DFT results

Au-Ga-Al compound AuGaAl (space group R3̄m) by PET-MAD-S 1.6 (machine-learned potential) -> formation energy -0.35 eV atom⁻¹